Calculated properties

a free-standing (001) film of 6 cation layers cut from antipolar orthorhombic (Pbca) HfO2, indexed on a 10.0 × 5.2 × 5.0 Å cell, bare, doped with 2 Al for Hf and 1 O vacancy per 52 Å² cell, dopants in the outermost cation layer by r²SCAN+rVV10 (remark: not checked against measurements) => solution energy relative to corundum and monoclinic HfO$_2$ 0.035 eV per Al, change in vacuum-level offset upon doping (face nearer the dopants minus far face) -0.88 eV